Calculated properties

| crystal | system | functional | remark | trap energy E_T − E_V for the +4/+2 transition, with respect to the a-Al₂O₃ valence band [eV] |
|---|---|---|---|---|
| complex of one oxygen vacancy and 2 hydrogen atoms near the a-Al₂O₃/a-SiO₂ interface | 0.6 Å from interface 1 on the amorphous Al₂O₃ side | TASK | one site in one model; the passivant doesn't stay bonded at the defect; includes a wider rearrangement of the stack; an unsure charge correction; its depth differs with its charge; the same calculation in HSE06 missed its lab check | 1.27 |